Computed values

formula & symmetry & theory & remark & formation enthalpy [eV atom⁻¹] \\
\hline
CuNi$_{2}$I$_{6}$ & C2/m & PBE+D3(BJ) & not the ground state & -0.39 \\